1. monoclinic Sn$_2$Cd$_2$PSb$_3$ (No. 5), point defect Vac$_\text{P}^{×}$, 32-atom cell: hybrid DFT (HSE06) calculated E$_{LUMO}$ − E$_{HOMO}$ 0.000 eV
2. Hf5AlPb2 (I4/mcm), (101) surface, 12.3 Å film: HSE03 (remark: doubtful: it includes the strain energy of another functional's geometry) specific surface energy 1.61 J m⁻²
3. InGa2P2Sb (Imm2), (010) surface, 8.2 Å film: HSEsol (remark: doubtful: it includes the strain energy of another functional's geometry) specific surface energy 0.69 J m⁻²
4. GaMo$_2$C MAX phase (No. 194), point defect Na$_\text{Mo}$, 1 in 16: hybrid DFT (HSE06) ΔE$_{sub}$ 1.33 eV
5. Sr3In8Sn3 (C2/m), neutral In vacancy (5-fold site), 28-atom cell, from the pure elements: DFT (r2SCAN) (remark: doubtful: it includes the strain energy of another functional's geometry) energy of formation 0.16 eV
6. tetragonal InPd$_6$Ti (No. 123), point defect In$_\text{Ti}^{×}$, 32-atom cell, from the pure elements: PET-OMAD-S (machine-learned potential) energy of formation 1.22 eV
7. hexagonal InCu$_6$Ag (No. 187), point defect Vac$_\text{Cu}^{×}$ (site 2 of 2), 24-atom cell: DFT (PBEsol) DOS near E$_F$ (about ±0.4 eV) 0.285 states/eV per atom
8. orthorhombic GaIn$_6$PAs$_6$ (No. 44), point defect Mg$_\text{In}$ (site 4 of 6), 1 in 12: DFT (r2SCAN) cell parameter a 4.231 angstrom, lattice constant b 4.225 angstrom, cell length c 42.45 angstrom, average distance from the dopant site to its 4 nearest neighbors 2.598 angstrom, lattice volume change on a per-atom basis -0.512 %
9. (100)-oriented orthorhombic ZnCu$_2$Y surface (No. 62), 3.4 Å film: r²SCAN+SOC (remark: doubtful) DOS near E$_F$ (about ±0.2 eV) 0.591 states/eV per atom
10. orthorhombic TiWHf$_2$O$_8$ (No. 44): DFT-LDA (remark: doubtful: it includes the strain energy of another functional's geometry) formation energy -3.34 eV/atom
11. monoclinic La$_2$Ba$_2$Si$_3$Ge (No. 8): MACE-MPA-0 (machine-learned potential) volume 29.1 A^3/atom
12. monoclinic Sn$_2$ZrHfS$_8$ (No. 12), point defect Cl$_\text{S}$ (next to 1 Hf, 1 Sn and 1 Zr), 1 in 32: hybrid DFT (HSE06) calculated largest gap near E$_F$ 1.234 eV, calculated E$_{LUMO}$ − E$_{HOMO}$ 0.000 eV
13. (100)-oriented tetragonal Pd$_2$CoFe surface (No. 139), 7.5 Å film: DFT-LDA (remark: doubtful: it includes the strain energy of another functional's geometry) specific surface energy 2.49 J m⁻²
14. PdCu3N (Pm-3m), B substituting for N, 1 in 7: hybrid DFT (HSE06) ΔE$_{sub}$ 0.29 eV
15. (11$\bar{2}$0)-oriented rhombohedral HfZnN$_2$ surface (No. 166), 13.2 Å film: PET-OMat-S (machine-learned potential) specific surface energy 1.22 J m⁻²
16. triclinic ordered Ga$_{0.25}$Al$_{0.75}$N (No. 2): DFT (r2SCAN) cell parameter a 2.888 angstrom, lattice constant b 5.002 angstrom, cell length c 9.581 angstrom
17. hexagonal Pd$_4$V$_3$ (No. 191), point defect Va$_\text{V}^{×}$, 28-atom cell, Pd-rich: r²SCAN+SOC (remark: doubtful: it includes the strain energy of another functional's geometry) energy of formation 1.13 eV
18. SrCa2Au (P4mm): DFT-LDA (remark: doubtful: it includes the strain energy of another functional's geometry) formation energy -0.37 eV/atom
19. (010)-oriented orthorhombic Hf$_6$CN$_5$ surface (No. 65), 6.8 Å film: WC (remark: doubtful: it includes the strain energy of another functional's geometry) specific surface energy 1.65 J m⁻²
20. monoclinic Zn$_4$Ba$_2$SiGe$_3$O$_{14}$ (No. 6): DFT (PBEsol) formation energy -2.07 eV/atom
21. Ta2W3C5 (Amm2), neutral W vacancy (site 2 of 2), 30-atom cell, from the pure elements: r²SCAN+D3(BJ) (remark: doubtful: it includes the strain energy of another functional's geometry) energy of formation 5.36 eV
22. rhombohedral InB$_4$N$_4$P (No. 160): DFT (PBEsol) bulk modulus K 224 GPa
23. In3Se2 (R-3m), (10-11) surface, 3.5 Å film: hybrid DFT (HSE06) calculated band gap 0.00 eV
24. ReOF$_2$, freestanding sheet: BEEF-vdW calculated E$_{LUMO}$ − E$_{HOMO}$ 0.000 eV
25. NiPd, (11$\bar{2}$0)-oriented slab, about 8 Å thick: hybrid DFT (HSE06) magnetization M 0.66 Bohr magnetons per atom
26. trigonal In$_6$N$_3$PAs$_2$ (No. 156), point defect Mg$_\text{In}$ (site 1 of 6), 1 in 18: HSE03 DOS near E$_F$ (about ±0.4 eV) 0.127 states/eV per atom
27. (110)-oriented tetragonal SnVO$_4$ surface (No. 109), 6.9 Å film: hybrid DFT (HSE06) maximum local spin moment 0.965 μB
28. cubic double perovskite TaAlSr$_2$O$_6$, point defect In$_\text{Sr}$, 1 in 8: evGW@r²SCAN calculated largest gap near E$_F$ 2.708 eV, calculated E$_{LUMO}$ − E$_{HOMO}$ 2.016 eV
29. orthorhombic Mn$_2$La$_3$N$_5$ (No. 71): PBEsol+SOC (remark: not the ground state) DOS near E$_F$ (about ±0.2 eV) 0.538 states/eV per atom, maximum local spin moment 1.864 μB, maximum absolute m$_{orb}$ over all atomic sites 0.023 μB
30. CsSr2O6I (R3): hybrid DFT (HSE06) calculated band gap 4.13 eV
31. trigonal Pd$_2$Ge (No. 157), point defect Pb$_\text{Ge}$ (site 1 of 2), 1 in 9: hybrid DFT (HSE06) ΔE$_{sub}$ 1.67 eV
32. monoclinic CoFe$_3$P$_4$ (No. 6), point defect Mn$_\text{Co}$, 1 in 4: DFT (r2SCAN) DOS near E$_F$ (about ±0.4 eV) 0.337 states/eV per atom, net spin magnetic moment per cell 6.888 μB, maximum local spin moment 0.940 μB